Calculated properties

When a freestanding (10-11) thin film (t = 0.74 nm) of vanadium disilicide (VSi₂) (P6₂22, no. 180) ([11-2-3] transport at 300 K, 16-atomic-layer slab with two Si-terminated surfaces, each cleaved 0.60 Å above the underlying Si layer) is calculated with PBEsol on rescaled r2SCAN geometries (remark: not checked against measurements; functionals differ widely on its moments), the ballistic conductance per width is 2.76 G₀/nm, the ballistic conductance per cross-sectional area is 0.289 ×10¹⁵ S/m², the ratio to the bulk's ballistic conductance per area is 0.615 and the ratio to the bulk's conductivity (at the same constant relaxation time) is 0.248.
When a freestanding (100) thin film (t = 1.06 nm) of titanium mononitride (TiN) (Fm-3m, no. 225) (thickness: 5 atomic layers, top-side adsorbate: ordered Cl at 5.6 atoms/nm², temperature: 300 K, transport direction: [011]) is calculated with PBEsol on rescaled r2SCAN geometries (remark: not checked against measurements), the ballistic conductance per width is 15.5 G₀/nm, the ballistic conductance per cross-sectional area is 1.14 ×10¹⁵ S/m², the ratio to the bulk's ballistic conductance per area is 0.902, the ratio to the bulk's conductivity (at the same constant relaxation time) is 0.780 and the ratio to the clean film's ballistic conductance (along the same crystal direction) is 0.880.
When a free-standing 1.43 nm thick (112) film of Pt2Si (I4/mmm) (7 atomic layers, 300 K, current along [11-1]) is calculated with PBEsol on rescaled r2SCAN geometries (remark: not checked against measurements), the ballistic conductance per width (Fermi level shifted by -0.2 eV) is 9.91 G₀/nm, the ballistic conductance per width (Fermi level shifted by -0.1 eV) is 10.1 G₀/nm, the ballistic conductance per width (Fermi level shifted by +0.1 eV) is 11.7 G₀/nm and the ballistic conductance per width (Fermi level shifted by +0.2 eV) is 12.5 G₀/nm.
When a free-standing 3.11 nm thick (110) film of CuAl2 (I4/mcm) (29 atomic layers, both faces Al-terminated and cut 1.35 Å above the next Al layer, with 4.9 F atoms/nm² adsorbed in an ordered layer on the top face, 300 K, current along [001]) is calculated with DFT (r2SCAN) (remark: not checked against measurements), the ballistic conductance per width is 27.1 G₀/nm, the ballistic conductance per cross-sectional area is 0.675 ×10¹⁵ S/m², the ratio to the bulk's ballistic conductance per area is 0.605, the ratio to the bulk's conductivity (at the same constant relaxation time) is 0.458 and the ratio to the clean film's ballistic conductance (along the same crystal direction) is 0.766.
We ran PBEsol on rescaled r2SCAN geometries on a freestanding (111) thin film (t = 3.1 nm) of titanium disilicide (TiSi₂) (Fddd, no. 70) (cell axes a, b, c in order of increasing length, atomic layers: 50, termination: Si on both faces, unrelaxed outermost Si–Si interlayer spacing: 0.28 Å, temperature: 300 K, transport direction: [1-10]) (remark: not checked against measurements; partly reconstructed from the ideal cut) and found that its ballistic conductance per width is 18.1 G₀/nm, its ballistic conductance per cross-sectional area is 0.455 ×10¹⁵ S/m², its ratio to the bulk's ballistic conductance per area is 0.728 and its ratio to the bulk's conductivity (at the same constant relaxation time) is 0.436.
When a freestanding (10-11) thin film (t = 2.95 nm) of rhenium (Re) (P6₃/mmc, no. 194) (28 atomic layers, both surfaces Re-terminated and cleaved 0.35 Å above the next layer, T = 300 K, transport along [1-210]) is calculated with RPBE on rescaled r2SCAN geometries (remark: not checked against measurements), the ballistic conductance per width is 35.3 G₀/nm, the ballistic conductance per cross-sectional area is 0.918 ×10¹⁵ S/m², the ratio to the bulk's ballistic conductance per area is 0.834 and the ratio to the bulk's conductivity (at the same constant relaxation time) is 0.610.
We ran PBEsol on rescaled r2SCAN geometries on a freestanding (0001) thin film (t = 1.96 nm) of ditantalum nitride (Ta₂N) (P-3m1, no. 164) (12-atomic-layer slab, both surfaces Ta-terminated, unrelaxed spacing of 1.26 Å to the subsurface N layer, T = 300 K, transport along [11-20]) (remark: not checked against measurements) and found that its ballistic conductance per width is 16.4 G₀/nm, its ballistic conductance per cross-sectional area is 0.652 ×10¹⁵ S/m², its ratio to the bulk's ballistic conductance per area is 0.942 and its ratio to the bulk's conductivity (at the same constant relaxation time) is 0.652.
We ran PBEsol on rescaled r2SCAN geometries on a freestanding (10-11) thin film (t = 2.9 nm) of titanium (Ti) (P6₃/mmc, no. 194) (26 atomic layers, both surfaces Ti-terminated and cleaved 0.37 Å above the next layer, T = 300 K, transport along [1-210]) (remark: not checked against measurements; functionals differ widely on its moments) and found that its ballistic conductance per width is 21.9 G₀/nm, its ballistic conductance per cross-sectional area is 0.594 ×10¹⁵ S/m², its ratio to the bulk's ballistic conductance per area is 0.910, its ratio to the bulk's conductivity (at the same constant relaxation time) is 0.663 and its share of the ballistic conductance in the majority spin channel is 50 %.
When a freestanding (111) thin film (t = 1.09 nm) of triniobium aluminide (Nb₃Al) (Pm-3n, no. 223) (15 atomic layers, Al-terminated on both sides, T = 300 K, transport along [10-1]) is calculated with PBEsol on rescaled r2SCAN geometries (remark: not checked against measurements), the ballistic conductance per width (Fermi level shifted by -0.2 eV) is 3.93 G₀/nm, the ballistic conductance per width (Fermi level shifted by -0.1 eV) is 3.68 G₀/nm, the ballistic conductance per width (Fermi level shifted by +0.1 eV) is 2.64 G₀/nm and the ballistic conductance per width (Fermi level shifted by +0.2 eV) is 2.52 G₀/nm.
We ran PBEsol + non-self-consistent spin-orbit coupling on rescaled r2SCAN geometries on a freestanding (010) thin film (t = 1.38 nm) of palladium monosilicide (PdSi) (Pnma, no. 62) (number of atomic layers: 8, T: 300 K, transport axis: [100]) (remark: not checked against measurements) and found that its ballistic conductance per width is 8.84 G₀/nm, its ballistic conductance per cross-sectional area is 0.499 ×10¹⁵ S/m², its ratio to the bulk's ballistic conductance per area is 0.831 and its ratio to the bulk's conductivity (at the same constant relaxation time) is 0.515.
We ran PBEsol + non-self-consistent spin-orbit coupling on rescaled r2SCAN geometries on a freestanding (100) thin film (t = 1.35 nm) of hafnium mononitride (HfN) (Fm-3m, no. 225) (number of atomic layers: 6, T: 300 K, transport axis: [001]) (remark: not checked against measurements) and found that its ballistic conductance per width is 14.3 G₀/nm, its ballistic conductance per cross-sectional area is 0.824 ×10¹⁵ S/m², its ratio to the bulk's ballistic conductance per area is 0.786 and its ratio to the bulk's conductivity (at the same constant relaxation time) is 0.729.
We ran PBEsol + non-self-consistent spin-orbit coupling on rescaled r2SCAN geometries on a free-standing 2.8 nm thick (001) film of Al3Zr (I4/mmm) (D023 structure, 19 atomic layers, both faces Al-terminated and cut 2.14 Å above the next Al/Zr layer, 300 K, current along [110]) (remark: not checked against measurements) and found that its ballistic conductance per width is 16.4 G₀/nm, its ballistic conductance per cross-sectional area is 0.456 ×10¹⁵ S/m², its ratio to the bulk's ballistic conductance per area is 1.05 and its ratio to the bulk's conductivity (at the same constant relaxation time) is 0.951.
When a freestanding (0001) thin film (t = 0.71 nm) of tungsten carbide (WC) (P-6m2, no. 187) (conduction along [1-100] at 300 K, ordered array of 6.8 nitrogen adatoms per nm² on the upper face of 5 atomic layers ending in tungsten on both sides) is calculated with RPBE on rescaled r2SCAN geometries (remark: not checked against measurements), the ballistic conductance per width is 5.98 G₀/nm, the ballistic conductance per cross-sectional area is 0.648 ×10¹⁵ S/m², the ratio to the bulk's ballistic conductance per area is 2.36, the ratio to the bulk's conductivity (at the same constant relaxation time) is 2.08 and the ratio to the clean film's ballistic conductance (along the same crystal direction) is 1.16.
We ran PBEsol + non-self-consistent spin-orbit coupling on rescaled r2SCAN geometries on a free-standing 0.67 nm thick (100) film of NbP (I41md) (4 atomic layers, with 2.6 H atoms/nm² adsorbed in an ordered layer on the top face, 300 K, current along [010]) (remark: not checked against measurements) and found that its ballistic conductance per width is 3.75 G₀/nm, its ballistic conductance per cross-sectional area is 0.437 ×10¹⁵ S/m², its ratio to the bulk's ballistic conductance per area is 7.51, its ratio to the bulk's conductivity (at the same constant relaxation time) is 3.75 and its ratio to the clean film's ballistic conductance (along the same crystal direction) is 0.921.
We ran PBEsol on rescaled r2SCAN geometries on a freestanding (10-10) thin film (t = 1.94 nm) of IrAl₃ (P6₃/mmc, no. 194) (16 atomic layers, Al-terminated on both sides, T = 300 K, transport along [1-210]) (remark: not checked against measurements; partly reconstructed from the ideal cut) and found that its ballistic conductance per width is 9.35 G₀/nm, its ballistic conductance per cross-sectional area is 0.373 ×10¹⁵ S/m², its ratio to the bulk's ballistic conductance per area is 1.39 and its ratio to the bulk's conductivity (at the same constant relaxation time) is 1.37.
We ran DFT (r2SCAN) on a freestanding (111) thin film (t = 0.43 nm) of rhodium aluminide (RhAl) (Pm-3m, no. 221) (5 atomic layers, Al-terminated on both sides, T = 300 K, transport along [10-1]) (remark: not checked against measurements) and found that its ballistic conductance per width (Fermi level shifted by -0.2 eV) is 6.14 G₀/nm, its ballistic conductance per width (Fermi level shifted by -0.1 eV) is 4.42 G₀/nm, its ballistic conductance per width (Fermi level shifted by +0.1 eV) is 3.92 G₀/nm and its ballistic conductance per width (Fermi level shifted by +0.2 eV) is 3.17 G₀/nm.
When a freestanding (110) thin film (t = 1.12 nm) of tungsten (W) (Im-3m, no. 229) (thickness: 5 atomic layers, top-side adsorbate: ordered H at 7 atoms/nm², temperature: 300 K, transport direction: [001]) is calculated with PBEsol on rescaled r2SCAN geometries (remark: not checked against measurements), the ballistic conductance per width (Fermi level shifted by -0.2 eV) is 13.8 G₀/nm, the ballistic conductance per width (Fermi level shifted by -0.1 eV) is 14.5 G₀/nm, the ballistic conductance per width (Fermi level shifted by +0.1 eV) is 16.5 G₀/nm and the ballistic conductance per width (Fermi level shifted by +0.2 eV) is 16.7 G₀/nm.
When a freestanding (110) thin film (t = 1.17 nm) of niobium metal (Nb) (Im-3m, no. 229) (thickness: 5 atomic layers, top-side adsorbate: ordered N at 6.4 atoms/nm², temperature: 300 K, transport direction: [001]) is calculated with RPBE on rescaled r2SCAN geometries (remark: not checked against measurements; functionals differ widely on its moments), the ballistic conductance per width is 19.8 G₀/nm, the ballistic conductance per cross-sectional area is 1.30 ×10¹⁵ S/m², the ratio to the bulk's ballistic conductance per area is 0.684, the ratio to the bulk's conductivity (at the same constant relaxation time) is 0.520 and the ratio to the clean film's ballistic conductance (along the same crystal direction) is 0.800.
We ran PBEsol + non-self-consistent spin-orbit coupling on rescaled r2SCAN geometries on a freestanding (0001) thin film (t = 0.52 nm) of Al₃Pd₂ (P-3m1, no. 164) (5-atomic-layer slab, both surfaces Al-terminated, unrelaxed spacing of 1.02 Å to the subsurface Pd layer, T = 300 K, transport along [1-100]) (remark: not checked against measurements) and found that its ballistic conductance per width is 4.67 G₀/nm, its ballistic conductance per cross-sectional area is 0.703 ×10¹⁵ S/m², its ratio to the bulk's ballistic conductance per area is 1.24 and its ratio to the bulk's conductivity (at the same constant relaxation time) is 1.26.
We ran RPBE on rescaled r2SCAN geometries on a freestanding (100) thin film (t = 5.01 nm) of iridium (Ir) (Fm-3m, no. 225) (number of atomic layers: 26, T: 300 K, transport axis: [001]) (remark: not checked against measurements) and found that its ballistic conductance per width (Fermi level shifted by -0.2 eV) is 107 G₀/nm, its ballistic conductance per width (Fermi level shifted by -0.1 eV) is 108 G₀/nm, its ballistic conductance per width (Fermi level shifted by +0.1 eV) is 113 G₀/nm and its ballistic conductance per width (Fermi level shifted by +0.2 eV) is 115 G₀/nm.
We ran DFT (r2SCAN) on a freestanding (100) thin film (t = 0.69 nm) of niobium arsenide (NbAs) (I4₁md, no. 109) (thickness: 4 atomic layers, top-side adsorbate: ordered F at 2.4 atoms/nm², temperature: 300 K, transport direction: [001]) (remark: not checked against measurements; a slightly lower magnetic state may exist) and found that its ballistic conductance per width (Fermi level shifted by -0.2 eV) is 0.914 G₀/nm, its ballistic conductance per width (Fermi level shifted by -0.1 eV) is 1.54 G₀/nm, its ballistic conductance per width (Fermi level shifted by +0.1 eV) is 1.70 G₀/nm and its ballistic conductance per width (Fermi level shifted by +0.2 eV) is 1.56 G₀/nm.
When a freestanding (110) thin film (t = 3.1 nm) of AlSc (Pm-3m, no. 221) (number of atomic layers: 13, T: 300 K, transport axis: [001]) is calculated with DFT (r2SCAN) (remark: not checked against measurements), the ballistic conductance per width is 15.6 G₀/nm, the ballistic conductance per cross-sectional area is 0.391 ×10¹⁵ S/m², the ratio to the bulk's ballistic conductance per area is 1.03 and the ratio to the bulk's conductivity (at the same constant relaxation time) is 0.931.
We ran DFT (r2SCAN) on a freestanding (111) thin film (t = 0.71 nm) of elemental silver (Ag) (Fm-3m, no. 225) (thickness: 3 atomic layers, top-side adsorbate: ordered H at 6.9 atoms/nm², temperature: 300 K, transport direction: [10-1]) (remark: not checked against measurements; the adsorbed layer is unstable against desorbing as molecules) and found that its ballistic conductance per width is 4.68 G₀/nm, its ballistic conductance per cross-sectional area is 0.510 ×10¹⁵ S/m², its ratio to the bulk's ballistic conductance per area is 0.562, its ratio to the bulk's conductivity (at the same constant relaxation time) is 0.398 and its ratio to the clean film's ballistic conductance (along the same crystal direction) is 0.533.
We ran RPBE on rescaled r2SCAN geometries on a free-standing 0.63 nm thick (100) film of Cu3Al (Pmmn) (with the a axis shorter than b, 3 atomic layers, 300 K, current along [010]) (remark: not checked against measurements) and found that its ballistic conductance per width is 8.89 G₀/nm, its ballistic conductance per cross-sectional area is 1.07 ×10¹⁵ S/m², its ratio to the bulk's ballistic conductance per area is 1.12 and its ratio to the bulk's conductivity (at the same constant relaxation time) is 1.08.